Computed values

Task: estimate the HSE result for Ta_Si in the TaN(001)/a-SiO$_{2}$/TaN(001) stack with 4.0 excess O per nm² (2.2 Å from the electrode's outer plane at interface 1, at a site bonded to 4 O, 8.0×10¹³ per cm²) (remark: one site in one model; the defect moves or rebonds away from this site; includes another atom's leaving its site; a hybrid's energy for a metal is a doubtful reference; not checked against measurements).
Answer: formation energy at the electrode's Fermi level (against bcc Ta and Si) -0.16 eV

Q: What does r2SCAN on r2SCAN+rVV10 geometries give for a surface O atom (bonded to H and Si, and to La of the adsorbate; donating an H bond to O; 0.4 Å below the adsorbate-free surface's top heavy atom) beside the adsorbed product of the step La-O-H* + HfCl4 → La-O-HfCl3* + HCl (earlier: LaCp3 binds at O-H and loses Cp as CpH, then H2O replaces the grafted group's Cp with OH, releasing CpH (twice)) on α-cristobalite SiO2(101) with 4.9 single silanols per nm² (coverage 0.61 per nm²) (remark: the product may have lower forms)?
A: The Bader charge of O (ground state) is -1.54 e and the Bader charge of O (with the core hole, counting its charge) is -0.90 e.

Task: estimate the rev-vdW-DF2 result for solid C8H18Br4Si2 (SMILES CC(C)(C)[Si](Br)(Br)[Si](Br)(Br)C(C)(C)C) (molecular crystal, space group P-1, 1 formula unit per primitive cell).
Answer: mean Si-Br bond length 2.259 Å, mean Si-C bond length 1.909 Å, mean Si-Si bond length 2.371 Å, shortest intermolecular H-H contact 2.35 Å, shortest intermolecular Br-H contact 3.01 Å and shortest intermolecular Br-C contact 3.65 Å

Q: What does rev-vdW-DF2 give for the reaction Cu(hfac)2* + O* → Cu(CF3C(O)CC(CF3)O)(hfac)* + OH* on Cu(111) (hfac: hexafluoroacetylacetonate) (remark: this method puts whole depositions too far uphill)?
A: The reaction energy (each species adsorbed separately) is -0.21 eV.

Q: What does B2GP-PLYP-D3(BJ)//ωB97X-D3(BJ) give for the ionizing collision of an electron with a free SeO(OH)$_{2}$ molecule producing Se(OH)$_{2}$ + O⁺ + 2e (remark: not checked against measurements)?
A: The thermochemical threshold energy at 0 K is 17.71 eV.

Task: estimate the r2SCAN+rVV10//rev-vdW-DF2 result for transfer of CH$_{3}$ from adsorbed Al(CH$_{3}$) to the Al/Ni-terminated NiAl(110) surface, leaving Al* (remark: the same calculation in rev-vdW-DF2 missed its lab check).
Answer: activation barrier from the adsorbed reactant 1.69 eV

Task: estimate the GGA-PBEsol result for Sn-doped SrTiO$_{3}$ perovskite (6 Sn replacing Ti per 8 f.u.) (one quasi-random cell, stress-free, space group P21) (remark: not checked against measurements).
Answer: theoretical band gap 2.61 eV

Task: estimate the r²SCAN result for an excess oxygen atom in a-W$_{36}$Si$_{14}$N$_{50}$ (mean over cells, at the highest saddle of the easiest endless path) (remark: a learned potential made the glass).
Answer: distance from O to the nearest host atom 1.82 Å and coordination number of O 3.3

Task: estimate the scalar-relativistic MP2 result for an isolated pair of neutral Cd and Os atoms (lowest electronic state found, relative to the separate atoms) (remark: not checked against measurements).
Answer: interaction energy (0.9 Å apart) 442.5 eV and interaction energy (1 Å apart) 275.7 eV

Q: What does one-shot HSE06 on r2SCAN+rVV10 orbitals and geometries give for a slab model of the orthorhombic Pca21 HfO$_{2}$ (101) surface (free-standing, 8 cation layers) (polar axis c, with 2 H2O taken up on each face and 1 × (H⁺ taken off on the positive face and H⁺ added on the negative face) per 36 Å² cell) (remark: this method missed its lab check; sensitive to the arrangement of H; the k-mesh can miss a band edge)?
A: The ionisation energy (from the bulk band edge, polarization's positive face) is 7.70 eV and the ionisation energy (from the bulk band edge, polarization's negative face) is 6.23 eV.

Q: What does LAK on r2SCAN geometries give for an O atom (bonded to 4 In at 2.10 to 2.26 Å) in a-In-Ga-O (cation ratio In:Ga = 3:1) (defect-free, quenched sample 3) (remark: such values missed their lab check; a learned potential made the glass)?
A: The quadrupole coupling C_Q of ¹⁷O is -1.45 MHz.

Q: What does r2SCAN+rVV10 on rescaled r2SCAN geometries give for helium at an interstitial site in W (tungsten) (Im$\bar{3}$m) (under 1 bar of He, if no compound forms) (remark: not checked against measurements)?
A: The log10 of the solubility in He atoms per host atom (100 °C) is -93.4, the log10 of the solubility in He atoms per host atom (400 °C) is -54.2 and the log10 of the solubility in He atoms per host atom (800 °C) is -36.0.

Task: estimate the ωB97X-D3(BJ) result for the exchange reaction MoOCl$_{3}$(g) + AlI$_{3}$(g) → MoOCl$_{2}$I(g) + AlClI$_{2}$(g).
Answer: reaction entropy at 298 K and 1 bar 7.2 J/(mol K) and zero-point contribution to the reaction enthalpy 0.4 kJ/mol

Task: estimate the harmonic transition-state theory on r2SCAN+rVV10//rev-vdW-DF2 result for the reaction CH3CNC* + O* → CH2CNC* + OH* on Ru(0001) (remark: the same calculation in rev-vdW-DF2 missed its lab check on barriers).
Answer: log10 of the forward rate constant in s⁻¹ (200 °C, per site at unit coverages) -1.6, log10 of the forward rate constant in s⁻¹ (300 °C, per site at unit coverages) 0.9, log10 of the forward rate constant in s⁻¹ (400 °C, per site at unit coverages) 2.6 and log10 of the backward rate constant in s⁻¹ (300 °C, per site at unit coverages) 5.5

Q: What does rev-vdW-DF2//r2SCAN+rVV10 give for the reaction Cu* + CO(g) → Cu(CO)* at a top Cu atom (originally bonded to 3 I) on (110)-oriented CuI surface (1.52 nm² cell) (remark: not checked against measurements)?
A: The reaction energy of the ligand's uptake is -0.87 eV.

Q: What does CCSD(T)//ωB97X-D3(BJ) give for the removal of OH from gaseous ReO(OH) to leave ReO (remark: not checked against measurements; some of this molecule's thresholds have a large triples correction; a ground state's spin is unsure; lacks the spin-orbit correction)?
A: The bond dissociation energy at 0 K is 4.97 eV.